Computed values

the reaction Ru(CF3C(O)CC(CF3)O)(hfac)(CO)2* → Ru(hfac)(CO)2* + CF3C(O)CC(CF3)O* on Ru(0001) (hfac: hexafluoroacetylacetonate) was studied in optB88-vdW//rev-vdW-DF2 (remark: this method puts whole depositions too far uphill), where its ΔE_r (each adsorbed species calculated separately) equals -0.56 eV.
Within optB88-vdW//rev-vdW-DF2, the reaction Ir(C2H4)2(Cp)* + H* → Ir(C2H4)2* + CpH* on Ir(111) (remark: this method puts whole depositions too far uphill) is found to have a ΔE_r (each adsorbed species calculated separately) of -2.29 eV.
Within rev-vdW-DF2//r2SCAN+rVV10, the reaction MoCl5 → MoCl4* + Cl* (dissociative adsorption) on clean (110) surface of W (1.13 nm² surface cell) (remark: not checked against measurements) is found to have an E(product) − E(separated reactants) of -6.41 eV and a best-site reaction energy, separated reactants to product (best of the sites found) of -7.11 eV.
the elementary step cyclo[C(CH2CH3)(SiI3)CHCHCHCH]* ⟶ cyclo[C(CH2CH3)(SiI2)CHCHCHCH]* + I* on the Ni-terminated (100) facet of δ-Ni2Si in the cell setting b < a < c was studied in RPBE//rev-vdW-DF2 (remark: not checked against measurements), where its ΔE_r (each adsorbed species calculated separately) equals -2.01 eV.
the reaction CH2OH* → CHOH* + H* on Ni/Si-terminated NiSi(010) (axes b < a < c) was studied in r2SCAN+rVV10//rev-vdW-DF2 (remark: not checked against measurements), where its ΔE_r (each adsorbed species calculated separately) equals 0.17 eV.
The reaction [C11H19O2]* + Ru(tmm)(CO)3 → [C11H19O2]Ru(tmm)(CO)2* + CO (Ru(tmm)(CO)3 = tricarbonyl(trimethylenemethane)ruthenium) at a full inhibitor layer of 2,2,6,6-tetramethyl-3,5-heptanedione (enol) (bound by Hthd + OH* → C11H19O2* + H2O; 1.4 per nm²) on amorphous SiO2 with 4.1×10¹⁴ OH/cm² (1.45 nm² supercell) was studied in r2SCAN+rVV10 (remark: not checked against measurements; one patch of a glass that a learned potential made; the reference layer relaxed to a lower form; the slab has a lower form), where its reaction energy from the separated reactants to the adsorbed products equals 1.43 eV and its ΔE_rxn (separated reactants → separated products) equals 1.43 eV.
Within optB88-vdW//rev-vdW-DF2, Mo(OH)Cl4(ads) → MoCl4(ads) + OH(ads) on Mo(110) (remark: this method puts whole depositions too far uphill) is found to have a ΔE_r (each adsorbed species calculated separately) of -1.04 eV.
Within RPBE//rev-vdW-DF2, the reaction CHCOH* → CCOH* + H* on Rh(211) (remark: not checked against measurements) is found to have a ΔE_r (each adsorbed species calculated separately) of -0.29 eV.
The reaction SnH3* → SnH* + H2(g) (elimination from an adsorbed fragment; the group's H leaves with one of its own H atoms) at the two atoms of one dimer (Ge-SnH3 and Ge-H) on otherwise H-terminated Si(001)-(2×1) (2.36 nm² surface cell) was studied in HSE06-D3(BJ)//r2SCAN+rVV10 (remark: not checked against measurements; the surface rearranged as it relaxed), where its reaction energy including product desorption equals 0.70 eV, its reaction energy ΔE before by-product desorption, products adsorbed equals 0.55 eV and its desorption energy E_des (gaseous product) equals 0.15 eV.
the reaction Mo(N(CH3)2)2(NH3)* → Mo(N(CH3)2)(NH3)* + N(CH3)2* on Mo/N-terminated β-Mo2N(001) was studied in optB88-vdW//rev-vdW-DF2 (remark: this method puts whole depositions too far uphill), where its ΔE_r (each adsorbed species calculated separately) equals 0.77 eV.
Within rev-vdW-DF2//r2SCAN+rVV10, the etch step (*Si)SiCl3 + H(g) → *Si• + SiHCl3(g) (H• breaking the last Si-Si back bond) on Si(111) covered by 1 ML H (one per top Si atom) (1.15 nm² surface cell) (remark: not checked against measurements) is found to have a ΔE_rxn (separated reactants → separated products) of -0.92 eV, a ΔE from separated reactants to adsorbed products, prior to desorption of -1.24 eV and a desorption energy of the product molecule of 0.31 eV.
Within rev-vdW-DF2//r2SCAN+rVV10, the reaction [C6H13S]* + MoCl5 → Cl* + [C6H13S]MoCl4 at a full inhibitor layer of hexanethiol (bound by HexSH + OH* → C6H13S* + H2O; 4.5 per nm²) on amorphous Al2O3 with 7.2×10¹⁴ OH/cm² (1.11 nm² supercell) (remark: not checked against measurements; one patch of a glass that a learned potential made; the separated products may be too high; the slab has a lower form) is found to have a ΔE_rxn (separated reactants → separated products) of -0.23 eV.
Within optB88-vdW//r2SCAN+rVV10, the reaction thiophene → C4H4S* (with its ring open) on bare TiN(100) slab (1.16 nm² supercell) (remark: not checked against measurements) is found to have a reaction energy from the separated reactants to the adsorbed products of -0.75 eV.
Within RPBE//r2SCAN+rVV10, the reaction O-H* + O-Hf(NMe2)3* → (O)2Hf(NMe2)2* + HNMe2 (later ligand exchange; following O-H* + Hf(NMe2)4 → O-Hf(NMe2)3* + HNMe2; the grafted Hf is bonded to two O of the surface) on hydroxylated monoclinic HfO2(-111) with 2.3×10¹⁴ cm⁻² terminal and 2.3×10¹⁴ cm⁻² bridging OH groups (1.31 nm² surface cell) (remark: not checked against measurements) is found to have a reaction energy including product desorption of 0.63 eV, a reaction energy including product desorption, at the best site found of -0.27 eV, a reaction energy ΔE before by-product desorption, products adsorbed of 0.28 eV and a desorption energy E_des (gaseous product) of 0.35 eV.
The reaction N-SiH2I* + H → N-SiHI* + H2 (hydrogen abstraction by a radical; following N-H* + SiH2I2 → N-SiH2I* + HI; the grafted Si is bonded to one NH of the surface) on β-Si3N4(0001) slab with 6.0 NH2 and 6.0 NH surface sites per nm² (1.50 nm² supercell) was studied in r2SCAN+rVV10 (remark: not checked against measurements), where its ΔE_rxn (separated reactants → separated products) equals -0.78 eV, its reaction energy ΔE_r before product desorption, referenced to the separated reactants equals -0.83 eV and its desorption energy of the gaseous byproduct equals 0.05 eV.
Within r2SCAN+rVV10//rev-vdW-DF2, the reaction chain-C6* → CCCC* + C2* on Al-terminated RuAl(100) (chain-C6: a chain of bare carbon atoms) (remark: not checked against measurements) is found to have a ΔE_r (each adsorbed species calculated separately) of 0.18 eV.
HCO* → CO* + H* on Al/Rh-terminated RhAl(110) was studied in RPBE//rev-vdW-DF2 (remark: not checked against measurements), where its ΔE_r (each adsorbed species calculated separately) equals -1.11 eV.
The reaction N-H* + N-AlEt2* → (N)2AlEt* + C2H6 (later ligand exchange; following N-H* + AlEt3 → N-AlEt2* + C2H6; the grafted Al is bonded to one N and one NH2 of the surface) on AlN(10-10) surface terminated by one NH2 per top-layer Al and one H per top-layer N (0.93 nm² surface cell) was studied in r2SCAN+rVV10 (remark: not checked against measurements), where its reaction energy including product desorption equals 0.75 eV, its reaction energy including product desorption, at the best site found equals 0.18 eV, its reaction energy ΔE before by-product desorption, products adsorbed equals 0.50 eV and its desorption energy E_des (gaseous product) equals 0.25 eV.
the reaction AlF3(a) → AlF2(a) + F(a) on Al-terminated γ-TiAl(110) was studied in optB88-vdW//rev-vdW-DF2 (remark: this method puts whole depositions too far uphill), where its ΔE_r (each adsorbed species calculated separately) equals 0.52 eV.
the reaction Mo(OH)* → Mo* + OH* on Mo/Si-terminated tetragonal MoSi2(110) was studied in RPBE//rev-vdW-DF2 (remark: this method puts whole depositions too far uphill), where its ΔE_r (each adsorbed species calculated separately) equals 0.88 eV.
Within optB88-vdW//rev-vdW-DF2, the reaction NH* → H* + N* on Si-terminated PtSi(011) (axes b < a < c) (remark: not checked against measurements; the surface itself rearranges) is found to have a ΔE_r (each adsorbed species calculated separately) of 0.62 eV.
the reaction MoOCl4* + SiCl3* → MoOCl3* + SiCl4* on Si-terminated Mo3Si(110) was studied in RPBE//rev-vdW-DF2 (remark: this method puts whole depositions too far uphill), where its ΔE_r (each adsorbed species calculated separately) equals 0.59 eV.
The reaction Si-H + H2 → Si-H + H2 of one molecule with one Si-H bond in non-crystalline SiCN hydrogenated to 39 at.% H (cell formula Si36N22C28H54) (for a single site chosen for its low-energy transition state, bond length 1.49 Å, the Si under attack bound to 1 H, 2 N and 1 C and the departing H to 1 Si) was studied in rev-vdW-DF2 on r2SCAN+rVV10 geometries (remark: the same calculation in r2SCAN+rVV10 missed its lab check on reaction energies; the glass is a bond-switching model; an exchange, so it measures only a rearrangement of the glass), where its ΔE_rxn (vs. free molecule + empty glass, by-product removed to the gas phase, negative = favourable) equals 0.00 eV.
Within optB88-vdW//rev-vdW-DF2, CH3CH2CC* → CH3CHCC* + H* on Co/Si-terminated CoSi2(110) (remark: not checked against measurements) is found to have a ΔE_r (each adsorbed species calculated separately) of 0.31 eV.
Within optB88-vdW//rev-vdW-DF2, the decomposition of adsorbed Cu(acac)2 to adsorbed Cu(CH3C(O)CHC(CH2)O)(acac) and adsorbed atomic hydrogen on Cu(111) (acac: acetylacetonate) (remark: this method puts whole depositions too far uphill) is found to have a ΔE_r (each adsorbed species calculated separately) of 0.27 eV.
The reaction Cl* + H* → HCl(g) (recombinative desorption) at the two atoms of one dimer (Ge-Cl and Ge-H) on strained Si0.75Ge0.25(001)-(2×1):H, lattice-matched in plane to Si (−1.0%), with the reaction site excluded from the H coverage (2.36 nm² surface cell) was studied in ωB97M-V//r2SCAN+rVV10 with a CCSD(T) cluster correction (remark: not checked against measurements; one random arrangement of the alloy), where its reaction energy including product desorption equals 2.15 eV, its reaction energy ΔE before by-product desorption, products adsorbed equals 1.90 eV and its desorption energy E_des (gaseous product) equals 0.25 eV.
Within rev-vdW-DF2, the reaction CCCC(C)O* → CCCCC* + O* on Al-terminated θ-CuAl2(001) (remark: not checked against measurements; the surface itself rearranges) is found to have a ΔE_r (each adsorbed species calculated separately) of -1.38 eV.
The reaction Si-N + NH3 → Si-NH2 + H-N of one molecule with one Si-N bond in amorphous Si2N2O (at one 1.72 Å bond picked as typical, with the attacked Si bonded to 4 N, and the leaving N to 3 Si at angles of 118° and 128° to the bond) was studied in r2SCAN+rVV10 (remark: this method missed its lab check on reaction energies; a learned potential made the glass; other bonds change too; the attacked bond doesn't fully break), where its energy of reaction from the separated gas molecule and glass, negative when energetically favored equals 1.34 eV.
bond scission in Ta(NH3)I* to give TaI* and NH3* on the N-terminated ε-TaN(10-11) slab was studied in r2SCAN+rVV10//rev-vdW-DF2 (remark: this method puts whole depositions too far uphill), where its ΔE_r (each adsorbed species calculated separately) equals -0.32 eV.